DFT results

Compound & Space group & Functional & Cr 3d PDOS per atom integrated over occupied states & Band center ε_3d − E$_{F}$ of occupied Cr states [eV] & Rh 4d PDOS per atom integrated over occupied states & Band center ε_4d − E$_{F}$ of occupied Rh states [eV] & Al 3p PDOS per atom integrated over occupied states & Band center ε_3p − E$_{F}$ of occupied Al states [eV] \\
\hline
CrRh6Al5 & Immm & r2SCAN & 4.9 & -2.17 & 8.5 & -3.33 & 2.1 & -4.51 \\